DFT results

Formula, System, Theory, Remark, Result
F/Si(100)-(2×1) with F-Si-Si-F dimers, "etch step (*Si)2(*SiF)SiF + F2(g) → (*Si)2SiF2 + *SiF2 (F2 breaking the Si-Si dimer bond; doped with P; P in place of a subsurface Si, two bonds from the site), lateral cell size: 1.18 nm²", r²SCAN+rVV10, "a state is metallic, and so sensitive to the k-mesh; for very heavy doping, and the dopant's effect is uncertain by about 0.1 eV", post-reaction outward dipole of the simulation cell minus that of the pre-reaction surface (any gas-phase product excluded) -0.01 e Å
silicon (110) passivated with hydrogen except at the sites involved, "reaction CH3* + H* → CH4(g) (recombinative desorption) at two top atoms that face each other across a trough (Si-CH3 and Ge-H), computational cell spanning 1.25 nm^2", r²SCAN+rVV10, -, "out-of-plane dipole moment change per cell from the starting surface to the transition state (outward positive) 0.08 e Å; Hirshfeld atomic charge q of the Si reaction center at the transition state 0.12 e; Hirshfeld atomic charge q of the Ge reaction center at the transition state -0.03 e; Hirshfeld atomic charge q of the H reaction center at the transition state 0.02 e; Hirshfeld atomic charge q of the C reaction center at the transition state -0.14 e; post-step minus pre-step surface dipole moment per cell (outward positive, any released gas excluded) -0.11 e Å"
"AlN(10-10), otherwise clean", "reaction OH* + H* → O* + H2(g) (elimination from an adsorbed fragment; the group's H leaves with the other site's H, and its O atom bonds to that site) at two bonded surface atoms (Al-OH and N-H), computational cell spanning 1.23 nm^2", r²SCAN+rVV10, -, "post-step minus pre-step surface dipole moment per cell (outward positive, any released gas excluded) -0.07 e Å"
hydroxylated (101) face of α-cristobalite (SiO2) bearing 4.9 Q³ silanols per nm², "etch step (*O)SiF2(CH3) + HF(g) + NH3(g) → *OH + NH3(g) + SiF3(CH3)(g) (HF breaking the last Si-O back bond, with NH3 as the proton's relay), lateral cell size: 1.63 nm²", r²SCAN+rVV10, -, post-reaction outward dipole of the simulation cell minus that of the pre-reaction surface (any gas-phase product excluded) -0.03 e Å
β-Si3N4(0001) with respective NH2 and NH surface densities of 6.0 and 6.0 nm⁻², "reaction Ga-N-H* + TiCl4 → Ga-N-TiCl3* + HCl (next cycle's ligand exchange; following N-H* + GaMe3 → N-GaMe2* + CH4 and then N-GaMe2* + NH3 → N-GaMe(NH2)* + CH4 and then N-GaMe(NH2)* + NH3 → N-Ga(NH2)2* + CH4; the grafted Ga is bonded to one N and one NH2 of the surface), computational cell spanning 1.50 nm^2", r²SCAN+rVV10, -, "post-step minus pre-step surface dipole moment per cell (outward positive, any released gas excluded) -1.02 e Å"
"hydroxylated monoclinic ZrO2(-111), with 2.3 terminal OH, 2.3 bridging OH and 2.3 H2O per nm²", "etch step *Zr + *OH + HF(g) + NH3(g) → *Zr-F + H2O(g) + NH3(g) (HF turning OH into H2O, with NH3 as the proton's relay), 1.33 nm² cell", r²SCAN+rVV10, the saddle covers only a later part of the step, change in surface-normal dipole per cell at the TS vs. the pre-reaction surface (outward positive) 0.46 e Å